Within r2SCAN, Ca2HoTaO6 [P21/c] is found to have a conduction-band effective mass of 1.10 m_0.